Calculated properties

formula & space group & case & lab value & theory & shear elastic modulus [GPa] & E-modulus [GPa] \\
\hline
rhombohedral magnesium aluminate (MgAl$_{2}$O$_{4}$) & R3m & - & MgAl2O4 (spinel, Fd-3m): shear modulus 109 GPa, Young's modulus 271 GPa (ceramic) & r2SCAN & 114 & 287 \\
Fe5Rh4Ge & C2/m & - & - & r2SCAN & 73 & 196 \\
Hf3AlO & Cmcm & - & - & PBEsol & 84 & 215 \\
rhombohedral Nb$_{2}$Cr$_{2}$C$_{3}$ & R-3m & without spin polarization & - & r2SCAN & 73 & 201 \\
monoclinic SnSiTe$_{3}$ & C2/m & - & - & r2SCAN+rVV10 & 13 & 33 \\
rhombohedral zirconium monoboride (ZrB) & R-3m & - & - & r2SCAN+D4 & 93 & 235 \\
orthorhombic Hf$_{3}$Mn$_{2}$Ga$_{6}$ & Pmmn & - & - & r2SCAN & 74 & 182 \\
cubic calcium pyrotantalate (Ca$_{2}$Ta$_{2}$O$_{7}$) & Fd-3m & - & - & r2SCAN & 108 & 266 \\
chiolite-type K$_{5}$V$_{3}$F$_{14}$ & - & - & - & r2SCAN+U & 20 & 50 \\
trigonal ZrSeS & P3m1 & - & - & r2SCAN+rVV10 & 24 & 60 \\
cubic thallium dodecahydro-closo-dodecaborate (Tl$_{2}$B$_{12}$H$_{12}$) & Fm-3 & - & - & r2SCAN+rVV10 & 6 & 16 \\
Ga2BiP & I-42d & - & - & r2SCAN & 39 & 96 \\
MgHg3S4 & I-42m & - & - & r2SCAN+rVV10 & 15 & 40 \\
NiWO4 & P21/c & - & - & r2SCAN & 95 & 245 \\
LaMn6Ge6 & Cmmm & - & - & r2SCAN & 55 & 131 \\
Ti2Ge3Si & Pmma & - & - & r2SCAN & 88 & 211 \\
Mn5Si3-type Y$_{5}$Si$_{3}$ & - & - & - & r2SCAN & 57 & 136 \\
orthorhombic Zr$_{3}$ZnO & Cmcm & - & - & r2SCAN & 82 & 206 \\
rock salt hafnium nitride & - & - & shear modulus 174 GPa (rock salt), Young's modulus 498 GPa (rock salt, orientation average from single-crystal elastic constants) & PBEsol & 167 & 419 \\
orthorhombic Ca$_{4}$Bi$_{6}$O$_{13}$ & Amm2 & - & - & r2SCAN+rVV10 & 30 & 79 \\
hexagonal MgGa$_{2}$ & P6/mmm & - & - & r2SCAN & 13 & 36 \\
monoclinic Nd$_{4}$Cu$_{2}$O$_{7}$ & C2/m & - & - & r2SCAN+U & 50 & 133 \\
olivine-type Mg$_{2}$SiSe$_{4}$ & - & - & - & r2SCAN & 27 & 68 \\
cubic ordered Zr$_{0.25}$Ti$_{0.75}$N & Pm-3m & - & - & r2SCAN & 184 & 453 \\